| crystal | symmetry | case | theory | heat of formation [eV/atom] | experiment |
|---|---|---|---|---|---|
| orthorhombic Ca2Co2O5 | Pnma, No. 62 | - | r2SCAN+U+rVV10 | -2.12 | - |
| tetragonal CdIn2SnP4 | I-4, No. 82 | - | r2SCAN+rVV10 | -0.25 | - |
| K6NiC8 | I4/mmm | - | r2SCAN+rVV10 | 0.29 | - |
| Sr3AgCu2O6 | Cmcm | - | r2SCAN+U | -1.87 | - |
| Cs2Cd3Se3S | C2 | no spin | r²SCAN | -1.06 | - |
| monoclinic Cs2Te2S | P21, No. 4 | - | r2SCAN+rVV10 | -0.96 | - |
| CsLiZn2Br6 | P1 | - | r2SCAN+rVV10 | -1.40 | - |
| orthorhombic Hf3CoRh2Bi3 | Imm2, No. 44 | - | r²SCAN | -0.59 | - |
| SiSe | Cmc21 | - | r2SCAN+rVV10 | -0.33 | - |
| triclinic Rh4NbV3O16 | P1, No. 1 | - | r2SCAN+U | -1.87 | - |
| monoclinic Pb2CuGaO4 | P21/c, No. 14 | - | r2SCAN+U | -1.39 | - |
| tetragonal Li4Ta4Co4NiGe5 | I-4, No. 82 | - | r²SCAN | -0.38 | - |
| monoclinic Zr8Tc | C2/m, No. 12 | - | r²SCAN | -0.09 | - |
| Cd2SnSiAs4 | I-4 | - | HSE06+D3 | -0.14 | - |
| cubic SnO | P213, No. 198 | - | r²SCAN | -1.25 | SnO (romarchite, P4/nmm): formation enthalpy -280.71 kJ/mol |
| orthorhombic ScZr2N3 | Immm, No. 71 | - | r²SCAN | -2.05 | - |